Formula & Symmetry & Method & Net magnetic moment [μB/atom] \\
\hline
La6AsP4 & Cmcm & r²SCAN+rVV10 & 0.00 \\
Ba3InN & P-1, triclinic & r²SCAN+rVV10 & 0.00 \\
LaCe3B24 & P4/mmm & r2SCAN & 0.00 \\
K6CuF12 & R-3, rhombohedral & r2SCAN & 0.26 \\
SrLaCu & Pmma, orthorhombic & r2SCAN & 0.00 \\
Sr6Ag2O & P21/c, monoclinic & r2SCAN & 0.00 \\
K2EuCuCl6 & P-1, triclinic & r²SCAN+U+rVV10 & 0.60 \\
CaAg6F12 & P-1, triclinic & r2SCAN & 0.00 \\
face-centered cubic Ir & - & PBE0 & 0.00 \\
Y5Ru2O12 & C2/m, monoclinic & r2SCAN & 0.00 \\
Rb2CoTe3O12 & R-3m & r2SCAN & 0.00 \\
La7P5S & Cmcm, orthorhombic & r²SCAN+rVV10 & 0.00 \\
La4YIn & P21/m, monoclinic & r2SCAN & 0.00 \\
CuPd3O6 & P1, triclinic & r²SCAN+U & 0.10 \\
elpasolite Cs2NaPuCl6 & - & r²SCAN+rVV10 & 0.50 \\
BaLa3Ti4O12 & P1, triclinic & r²SCAN+U & 0.15 \\